formula; space group; system; experiment; functional; remark; result
HfSnS4 (hafnium tin sulfide); C2/m; -; -; PBE+D3(BJ); -; "ρ 5.287 g/cm^3; mean NN distance 2.549 Å; length of lattice vector a 13.11 Å; lattice constant b 3.624 Å; lattice parameter c 6.358 Å; angle β between the conventional lattice vectors a and c 117.8 °"
ordered Si0.5Ge0.5; Imm2; -; -; MACE-MPA-0 (machine-learned potential); -; atomic volume 21.7 Å3/atom
In8Te3Se3S2; Pm; -; -; r2SCAN+D3(BJ); -; enthalpy of formation -0.58 eV/atom
AuIn; Pm-3m; -; -; PBE+D3; -; "density of electronic states g(E) within roughly 0.2 eV on either side of the Fermi level 0.436 states/eV per atom; total energy with respect to the P4/mmm structure -4.95 meV/atom"
ordered Ba0.5Sr0.5TiO3; Fm-3m; -; -; PBEsol; -; enthalpy of formation -3.23 eV/atom
NbZrO4; P-4m2; +2.4% biaxial strain in the (001) plane; -; PBEsol; -; "strain energy Es 21.55 meV/atom; half-trace of the in-plane stress tensor (compression negative) 13.35 GPa"
HfSiO4; I-4m2; biaxial ε∥ = -1.5%, (001) plane; unstrained HfSiO4 (amorphous): band gap = 6.0 eV; GW (G0W0@PBE); -; calculated bandgap energy 6.16 eV
GeSSe; -; 2D sheet, in the unit cell of HfSSe; -; optB88-vdW; doubtful; valence band maximum below the vacuum level 6.70 eV